Compound; Symmetry; Case; Method; Remark; Result
indium gallium zinc oxide InGaZnO4; P2/m; point defect W_In, cation-ordered structure, In site coordinated by 6 O, average distance 2.19 Å, total magnetic moment 0 μB for q = +3 and 1 μB for q = +2; r²SCAN; such energies were too low in their lab check; "vertical optical ionization energy, electron to the conduction band, initial charge state +2 1.48 eV; classical (Franck-Condon) emission energy for radiative hole capture at charge +2 0.31 eV"
α-quartz SiO2(0001) (9.7 geminal silanols per nm²) with adsorbed H2Se; -; coverage 0.70 × 10¹⁴ cm⁻², molecular state; r2SCAN+rVV10; -; "surface distortion energy 0.01 eV; adsorbate contribution to the deformation energy 0.00 eV; adsorbate-surface interaction energy relative to the deformed fragments -0.28 eV; nonlocal correlation contribution to the adsorption energy (dispersion) -0.13 eV; ZPE change on adsorption 0.03 eV; highest harmonic ν̃ of the adsorbate 2435 cm-1"
bare Ru(0001); -; "reaction Hf(NMe2)4 → C8H23HfN4* + H* (by C-H scission; Hf(NMe2)4 = tetrakis(dimethylamido)hafnium) at a full inhibitor layer of thiophene (bound by thiophene → C4H4S*; 2.5 per nm²), 1.57 nm² cell"; r2SCAN+rVV10; -; "reacting C–H bond distance at the saddle point 1.79 Å; reacting H–Ru bond distance at the saddle point 1.72 Å; reacting C–Ru bond distance at the saddle point 3.10 Å"
amorphous HfO2 with 6.7×10¹⁴ OH/cm²; -; "(cyclopentadienyl)tris(dimethylamido)hafnium adsorbed on a full inhibitor layer of isopropanol (bound by iPrOH + OH* → C3H7O* + H2O; 5.0 per nm²), 1.19 nm² periodic slab model"; transition-state theory on HSE06-D3(BJ)//r2SCAN+rVV10; "not checked against measurements; one patch of a glass that a learned potential made; with estimated vibrations"; "Arrhenius E_des for intact molecular desorption at 250 °C 0.70 eV; log10 of the molecular desorption rate constant in s⁻¹ at 150 °C 10.8; log10 of the molecular desorption rate constant in s⁻¹ at 250 °C 12.4"